Simulation summary

crystal & space group & case & method & result \\
\hline
Hg3STe2 & P-3m1 & on the lattice of Cd3STe2 & optB88-vdW & DOS near E$_{F}$ (about ±0.2 eV) 0.489 states/eV per atom \\
Hf2Ti3N5 & R-3m & +1% uniaxial strain along [0001] & PBEsol & DOS near E$_{F}$ (about ±0.2 eV) 0.384 states/eV per atom; E(ε) − E(0) 1.149 meV/atom; uniaxial stress σ (positive in tension) 3.847 GPa \\
ZrHf$_{2}$Nb$_{2}$N$_{5}$ & R3m, no. 160 & - & PBE & DOS near E$_{F}$ (about ±0.2 eV) 0.365 states/eV per atom \\
theta-TaN & P-6m2 & +0.5% biaxial strain in the (0001) plane & r2SCAN & DOS near E$_{F}$ (about ±0.2 eV) 0.034 states/eV per atom \\
CoAl$_{4}$ & I4/m, no. 87 & under uniaxial strain of +1.6% in the [001] direction & revTPSS & DOS near E$_{F}$ (about ±0.2 eV) 0.461 states/eV per atom \\
Ga-I & - & - & RPBE & DOS near E$_{F}$ (about ±0.2 eV) 0.220 states/eV per atom \\
InGaSe$_{2}$Te & R3m, no. 160 & under 1 GPa pressure & PBE+D3(BJ) & DOS near E$_{F}$ (about ±0.2 eV) 0.254 states/eV per atom \\
HfZrTi2N4 & R3m & +3% biaxial strain in the (0001) plane & r2SCAN & DOS near E$_{F}$ (about ±0.2 eV) 0.361 states/eV per atom \\